formula; case; functional; remark; result
pseudomorphic Ti/Ag(100); -; RPBE; the same calculation in r2SCAN+rVV10 missed its lab check on wetting; "energy per atom to add monolayer 1 from the unstrained bulk metal (negative if it wets) 0.91 eV; energy per atom to add monolayer 2 from the unstrained bulk metal -0.57 eV; energy per atom to add monolayer 3 from the unstrained bulk metal 0.16 eV; change in surface energy from the first monolayer, against the bulk metal 1.65 J/m²; binding energy per atom of the first monolayer against free atoms (positive if bound) 3.90 eV; energy per atom to bury the first monolayer under the substrate's top layer -0.76 eV"
normal Hf-O bond near the interface of a-HfO2 on a-In2O3; 1.5 Å into the amorphous HfO2 from interface 2, total charge 0, reaction: Hf-O + H2O → Hf-OH + H-O; r2SCAN + transition-state theory with a kT/h prefactor; "one path at one site in one model; the bonds that change differ from those named; not checked against measurements"; "log10 of the zero-point-corrected forward rate per second (at 125 °C) 3.1; log10 of the zero-point-corrected forward rate per second (at 400 °C) 7.3; log10 of the zero-point-corrected reverse rate per second (at 125 °C) 8.8; log10 of the zero-point-corrected reverse rate per second (at 400 °C) 10.7"
alpha-quartz O2Si; C substituting for O neighboring N substituting for O, charge 0, spin 1/2, about C1 symmetry, nucleus: O with 2 Si at 1.61 to 1.62 Å, 2.81 Å from the atom with the most spin; PBEsol on HSE06 geometries; -; "isotropic ¹⁷O hyperfine coupling a -25.8 MHz; axial ¹⁷O hyperfine coupling b (A∥ = a + 2b) -2.74 MHz; quadrupole coupling eQVzz/h of ¹⁷O -5.18 MHz; net spin on the atom (in its Voronoi cell) 0.022 electrons"
clean C54-TiSi2(001); "reaction Mo(cht)(CO)3 → C10H7MoO3* + H* (by C-H scission; Mo(cht)(CO)3 = tricarbonyl(cycloheptatriene)molybdenum), A = 1.57 nm² per cell"; r2SCAN+rVV10; "this method missed its lab check on barriers; a lower path may exist; a lower, reacted state exists; includes a rearrangement of the surface; other bonds change too; the adsorbed molecule has a nearly broken bond; the slab has a lower form"; activation barrier (from the adsorbed state) 1.13 eV
OH-covered monoclinic HfO2(-111) (2.3 terminal OH nm⁻², 2.3 bridging OH nm⁻²); "band of the bend of OH bonded to two Hf (the 3rd highest in wavenumber of 3 such; one mode per cell) at the reacting site after the step O-H* + MoO2Cl2 → O-MoO2Cl* + HCl, in-plane cell area of 1.3 nm²"; r2SCAN+rVV10; "such values missed their lab check in r2SCAN+rVV10; the product may have lower forms"; "harmonic wavenumber 592 cm-1; harmonic wavenumber with D in place of H 444 cm-1"
polar orthorhombic (Pca21) HfO2 with N on 3.12% of the anion sites and compensating vacancies on 1.56% of the O sites; (111) film at -2% biaxial strain, Hf32O61N2 cell, single domain, axis 1 the long one and 3 along the polarization as counted from fluorite; GGA-PBEsol; not checked against measurements; piezoelectric constant d33,f of a clamped film (along its normal) -2.21 pm/V
non-crystalline In-Zn oxide of metal composition In:Zn = 1:3; In atom (bonded to 5 O at 2.07 to 2.20 Å), pristine structure from quench run 1; HSE06 on r2SCAN geometries; "such values missed their lab check, which had only other elements; a learned potential made the glass"; quadrupole coupling C_Q of ¹¹⁵In 187 MHz
Zr2Al2O7 in non-crystalline form; reaction Al-O + HF → Al-F + H-O of one molecule with one Al-O bond, at one 2 Å bond picked as typical, with the attacked Al bonded to 6 O, and the leaving O to 2 Al and 1 Zr at angles of 98° and 126° to the bond, in the product; r2SCAN+rVV10; "a learned potential made the glass; other bonds change too; the molecule falls apart with no barrier"; "distance from the attacked Al to the leaving O 2.50 Å; distance from the attacked Al to the molecule's F 1.81 Å; distance from the molecule's F to the transferred H 3.24 Å; distance from the leaving O to the transferred H 0.98 Å"
reaction HCl* → Cl* + H* on Ni/Si-terminated NiSi(111) precovered with 2.6 Si per nm²; in-plane cell area 1.16 nm²; r2SCAN+rVV10//rev-vdW-DF2; the same calculation in rev-vdW-DF2 missed its lab check on clean surfaces' barriers; "activation barrier from the adsorbed reactant 0.19 eV; reverse activation barrier from the separately adsorbed products 1.72 eV; energy of the transition state relative to the gas-phase reactant -0.06 eV; energy of the transition state less that on the clean surface, both relative to the gas 0.22 eV"
gas-phase ion-pair formation e⁻ + CH2=C=CH2 → CH2C≡CH⁺ + H⁻ + e⁻; parent molecule: allene; B2GP-PLYP-D3(BJ)//ωB97X-D3(BJ); not checked against measurements; thermochemical threshold energy at 0 K 11.85 eV
C in place of one N atom 4.3 Å below the TiN(100) surface; -; r2SCAN+rVV10 on rescaled rev-vdW-DF2 geometries; the same calculation in rev-vdW-DF2 missed its lab check on pure metals; substitution energy (C taken from gaseous CH4 minus 2 H2, N returned to gaseous NH3 minus 3/2 H2) 1.93 eV
free pair of neutral silicon and antimony atoms; lowest-energy state found, with respect to the isolated atoms; scalar-relativistic MP2; not checked against measurements; "interaction energy (0.25 Å apart) 7654.7 eV; interaction energy (0.3 Å apart) 5105.9 eV; interaction energy (0.35 Å apart) 3544.8 eV; interaction energy (0.45 Å apart) 1803.7 eV; interaction energy (0.5 Å apart) 1335.9 eV; interaction energy (0.6 Å apart) 788.7 eV"